Simulation summary

| Crystal | Symmetry | Case | Functional | Average transverse strain [%] |
|---|---|---|---|---|
| SeSn$_3$Te$_2$ | No. 164 | +1% [0001] uniaxial strain | DFT (r2SCAN) | -0.307 |
| TiPdGe | P-62m | +1% uniaxial strain along [1-100] | DFT (r2SCAN) | -0.347 |